DFT results

Q: What does PBEsol give for a (101̄1) slab of rhombohedral In₂Ti₃ [R3̄m, no. 166] (slab thickness = 11.7 Å)?
A: The surface energy is 1.65 J/m².

Q: What does MACE-MPA-0 (machine-learned potential) give for a (110) slab of cubic AlFeMnW [F4̄3m, no. 216] (slab thickness = 10.3 Å)?
A: The surface energy is 2.30 J/m².

Task: estimate the PBEsol result for a (0001) slab of rhombohedral Sn₄Cu₂Au [R3̄m, no. 166] (slab thickness = 8.9 Å).
Answer: surface energy 0.80 J/m²

Q: What does HISS+SOC give for the (10-11) surface of Ir2CuAl4 [R-3m] (10.8 Å film) (remark: doubtful: it includes the strain energy of another functional's geometry)?
A: The surface energy is 2.26 J/m².